First-principles data

According to PBEsol, a neutral Ni-on-Hf antisite (14-fold site) in Hf6NiTe2 (P31m) (27-atom cell) has a density of states within about 0.4 eV of the Fermi level of 0.629 states/eV per atom.
According to HSE06, Y5CuGa4(110) (P4/mmm, tetragonal) (9.8 Å film) has a density of states within about 0.2 eV of the Fermi level of 0.447 states/eV per atom.
At the HSE06 level, SiGeC3 (Cm) (remark: doubtful: it includes the strain energy of another functional's geometry) shows an energy of mixing from Si2C3 and Ge2C3 in the Cm structure of -0.808 meV/atom.
According to rev-vdW-DF2, InAl5Se5S (Cm, monoclinic) has a volume of 25.3 Å³ per atom.
According to HSE06, the (11-20) surface of Ta3Cu2Al3 (P3m1) (8.7 Å film) has a work function of 4.29 eV.
At the LDA level, WReSSe3 (Pmn2_1, orthorhombic) shows a computed band gap of 0.00 eV.
At the r2SCAN level, CaSnS2(100) (P4/nmm, tetragonal) (8.1 Å film) shows a computed smallest direct gap of 1.769 eV.
At the HSE06 level, a neutral iodine vacancy (V_I) (next to 1 Ge and 2 Sr) in a sheet of SrGe2I6 (27-atom cell) (remark: doubtful) shows an electron affinity of 3.64 eV.